First-principles data

Compound, Symmetry, Functional, Shear modulus (Hill average) [GPa], Young's modulus (Hill average) [GPa], Elastic constant C11 [GPa], Elastic constant C12 [GPa], Elastic constant C13 [GPa], Elastic constant C33 [GPa]
V2NbC3, "P-3m1, #164", MACE-MPA-0 (machine-learned potential), 184.5, 464.8, 542.4, 179.3, 233.8, 523.9